Computed values

an additional C atom in a-Ti35Al15N50 (in one cell, at the highest saddle of the easiest endless path, with nearby atoms N 1.41, N 1.41, Ti 2.08, Ti 2.24, Ti 2.51 Å away, without zero-point energy) was studied in DFT (r2SCAN) (remark: not checked against measurements; the glass itself settled at a saddle, which makes this unsure; for H in metallic glasses such barriers are mostly above the measured ones; a learned potential made the glass), where its activation energy of permeation (per atom, from diamond) equals 2.85 eV. an additional H atom in a-W4N (mean over cells, without zero-point energy) was studied in DFT (r2SCAN) (remark: not checked against measurements; for H in metallic glasses such barriers are mostly above the measured ones; a learned potential made the glass), where its activation energy of permeation (per atom, from H2 gas) equals 0.71 eV and its activation energy of diffusion equals 0.94 eV. an extra F atom in amorphous W4N (in one cell, at the highest saddle of the easiest endless path, with nearby atoms W 2.03, W 2.05, W 2.38 Å away, without zero-point energy) was studied in PBEsol on rescaled r²SCAN geometries (remark: not checked against measurements; for H in metallic glasses such barriers are mostly above the measured ones; a learned potential made the glass), where its activation energy of permeation (per atom, from F2 gas) equals 0.48 eV. Within PBEsol on rescaled r²SCAN geometries, an additional B atom in a-W2N (in one cell, at the highest saddle of the easiest endless path, with nearby atoms W 2.05, W 2.12, W 2.14, W 2.17, W 2.21 Å away, without zero-point energy) (remark: not checked against measurements; for H in metallic glasses such barriers are mostly above the measured ones; a learned potential made the glass) is found to have an activation energy of permeation (per atom, from α-rhombohedral B) of 1.27 eV and an activation energy of diffusion of 3.35 eV.